DFT results

PtB [R-3m], Ga substituting for B, 1 in 14 by r²SCAN+SOC → substitution energy 0.65 eV